{"compound": "Ag4TeF2", "space_group": "No. 139", "method": "HSE06+D3", "calculated band gap [eV]": 2.53}
{"compound": "W2Co3Al", "space_group": "P4/mmm", "system": "on the lattice of Ti2Co3Al", "method": "PBEsol", "net magnetic moment [μB/atom]": 0.59}
{"compound": "Ag2CdSiS3Te", "space_group": "No. 7", "method": "HSE06", "formation energy [eV/atom]": -0.47}
{"compound": "Sc4InGaN2", "space_group": "No. 187", "method": "HSE06", "calculated band gap [eV]": 0.00}
{"compound": "La2Ag3Al", "space_group": "Fmmm", "method": "HSE06", "density of states within about 0.4 eV of the Fermi level [states/eV per atom]": 0.653}
{"compound": "RuPtCoAl3", "space_group": "No. 99", "system": "+3% (001) biaxial strain", "method": "WC", "density of states within about 0.2 eV of the Fermi level [states/eV per atom]": 0.336, "spin polarisation near the Fermi level [%]": 1.91, "largest spin moment on one atom [μB]": 0.401}
{"compound": "La2MnO4", "space_group": "No. 69", "method": "HSE06", "net magnetic moment [μB/atom]": 0.68}
{"compound": "Li2Ni2TeO6", "space_group": "No. 12", "method": "PBEsol", "remark": "not the ground state", "formation energy [eV/atom]": -1.26}
{"compound": "Ba3Au2P4", "space_group": "No. 12", "method": "PBEsol", "volume [Å³/atom]": 24.0}
{"compound": "RbPbTe2", "space_group": "No. 140", "method": "optB86b-vdW", "density of states within about 0.2 eV of the Fermi level [states/eV per atom]": 0.406}
{"compound": "C6H4BrNO", "space_group": "No. 4", "method": "LDA", "remark": "doubtful: it relaxed to a cell whose proportions differ from the given one's by over 8%", "hole mass (harmonic mean over directions) [m_e]": 0.912}
{"compound": "V2MoCrN4", "space_group": "P-6m2", "system": "on the lattice of Ta2MoCrN4", "method": "HSE06", "density of states within about 0.2 eV of the Fermi level [states/eV per atom]": 0.394}
{"compound": "Sn3VN", "space_group": "No. 12", "method": "PBEsol", "remark": "doubtful: the cells may differ in a second way, such as a distortion that only some of them made, so their differences needn't come from the stated change", "volume [Å³/atom]": 20.8}
{"compound": "CoPtNi4", "space_group": "No. 6", "method": "EAM (force field)", "volume [Å³/atom]": 11.3}
{"compound": "Ba3MnSb2O6", "space_group": "No. 164", "system": "under 9 GPa pressure", "method": "r²SCAN", "remark": "doubtful", "longest distance from O to its first shell of neighbours [Å]": 2.084}
{"compound": "MgHg2Zn2Se5", "space_group": "C2221", "method": "HSE06", "formation energy [eV/atom]": -0.74}